[r²SCAN] BaLa2SnO6 (R3): volumetric mass density = 6.188 g/cc, mean distance to the closest neighbouring atom = 2.204 angstrom, cell parameter a = 6.101 angstrom, c-axis length = 15.73 angstrom, average Ba-site bond length (6 nearest neighbors) = 2.708 angstrom
[HSE06] Y4Sc2WO12 (P1): volumetric mass density = 5.623 g/cc, mean distance to the closest neighbouring atom = 2.034 angstrom, cell parameter a = 6.269 angstrom, unit cell dimension b = 6.299 angstrom, c-axis length = 6.395 angstrom, Sc–neighbour distance averaged over the 6 closest atoms = 2.170 angstrom
[HSE06] KAg2AlF6 (Fm-3m): volumetric mass density = 4.309 g/cc, mean distance to the closest neighbouring atom = 2.109 angstrom, cell parameter a = 8.481 angstrom, average K-site bond length (6 nearest neighbors) = 2.438 angstrom
[r²SCAN] YCoF6 (#148): volumetric mass density = 3.667 g/cc, mean distance to the closest neighbouring atom = 1.945 angstrom, c-axis length = 14.25 angstrom, average Y-site bond length (6 nearest neighbors) = 2.180 angstrom
[r²SCAN] Ba2Hf3S8 (#12): volumetric mass density = 4.990 g/cc, mean distance to the closest neighbouring atom = 2.607 angstrom, cell parameter a = 14.96 angstrom, unit cell dimension b = 7.624 angstrom, c-axis length = 6.553 angstrom, conventional unit-cell parameter β = 108.2 deg
[r²SCAN] Rb2ZrCl4Br2 (#139): volumetric mass density = 3.309 g/cc, mean distance to the closest neighbouring atom = 2.773 angstrom, cell parameter a = 7.335 angstrom, c-axis length = 10.52 angstrom, average Zr-site bond length (6 nearest neighbors) = 2.526 angstrom
[r²SCAN] WNb (#146): volumetric mass density = 13.35 g/cc, mean distance to the closest neighbouring atom = 2.632 angstrom, cell parameter a = 7.308 angstrom, c-axis length = 8.929 angstrom, mean first-shell distance at the Nb site = 2.977 angstrom
[r²SCAN] Ba2SrMg2As4 (#12): volumetric mass density = 4.585 g/cc, mean distance to the closest neighbouring atom = 2.830 angstrom, cell parameter a = 16.83 angstrom, unit cell dimension b = 4.608 angstrom, c-axis length = 7.116 angstrom, conventional unit-cell parameter β = 111.1 deg
[r²SCAN] MgYPt2 (#123): volumetric mass density = 11.28 g/cc, mean distance to the closest neighbouring atom = 2.852 angstrom, cell parameter a = 3.481 angstrom, c-axis length = 6.114 angstrom, average Mg-site bond length (14 nearest neighbors) = 3.050 angstrom
[PBEsol] MgYCo4 (#216): volumetric mass density = 7.013 g/cc, mean distance to the closest neighbouring atom = 2.576 angstrom, cell parameter a = 6.914 angstrom, average Co-site bond length (6 nearest neighbors) = 2.444 angstrom
[r²SCAN] TiW (#74): volumetric mass density = 11.90 g/cc, mean distance to the closest neighbouring atom = 2.686 angstrom, cell parameter a = 3.184 angstrom, unit cell dimension b = 4.509 angstrom, c-axis length = 9.006 angstrom, average W-site bond length (2 nearest neighbors) = 2.607 angstrom
[r²SCAN] Mg2Zn2S3Se (#156): volumetric mass density = 3.357 g/cc, mean distance to the closest neighbouring atom = 2.390 angstrom, cell parameter a = 3.948 angstrom, c-axis length = 12.99 angstrom, average Mg-site bond length (4 nearest neighbors) = 2.474 angstrom